DFT results

Neutral V_Pt in Al2 Cu1 Ni1 Pt1 (#156) (relative to the pure elements, supercell of 30 atoms) was studied in SevenNet-l3i5 (machine-learned potential), where its defect formation energy equals 2.06 eV.

Within DFT (PBE), Al4 Cu1 Ru1 (#123) is found to have an energy of formation of -0.29 eV per atom.

Within optB88-vdW, neutral Ta_Pb in lead scandium tantalate (Pb2ScTaO6) (#38) (relative to the pure elements, supercell of 30 atoms) (remark: doubtful) is found to have a defect formation energy of 1.37 eV.

Hg3 Se2 Te4 Zn3 (#8) was studied in PET-MAD-S 1.6 (machine-learned potential), where its bulk modulus equals 45 GPa.